Computed values

Al(C5H7O2)(CH3) adsorbed on Ni(111), acac: acetylacetonate
functional: r2SCAN+rVV10//rev-vdW-DF2
remark: the same calculation in rev-vdW-DF2 missed its lab check
formation energy (against Al(s), CH4(g), H2O(g) and H2(g)): 2.75 eV

Ru(PF3)5* on Ru(0001)
functional: detailed balance with unit sticking on r2SCAN+rVV10//rev-vdW-DF2
remark: the same calculation in rev-vdW-DF2 missed its lab check on binding energies
log10 of the desorption rate constant in s⁻¹ (200 °C): 10.3
log10 of the desorption rate constant in s⁻¹ (300 °C): 11.5
log10 of the desorption rate constant in s⁻¹ (400 °C): 12.4

α-PbO2-structured TiO2 with 1 Ga_Ti and 1 P_Ti substitutions in 8 formula units, lowest arrangement found, stress-free, space group P1
functional: r2SCAN+rVV10
remark: not checked against measurements; the α-PbO2-type cell is partly reconstructed; the α-PbO2-type cell's phonons weren't tested
shortest lattice constant: 4.567 Å
middle lattice constant: 4.900 Å
longest lattice constant: 5.558 Å
volume per formula unit: 31.09 Å³
largest displacement from an ideal site: 1.38 Å

reaction MoH2(EtCp)2(g) + 7 HCHO(g) → Mo(s) + 7 C2H2(g) + 7 CO(g) + 10 H2(g)
functional: RPBE//rev-vdW-DF2
remark: this method missed its lab check, putting depositions too far uphill
electronic reaction energy: 18.06 eV
reaction free energy with each gas at 1 bar (200 °C): 4.81 eV
reaction free energy with each gas at 1 bar (300 °C): 2.53 eV
reaction free energy with each gas at 1 bar (400 °C): 0.23 eV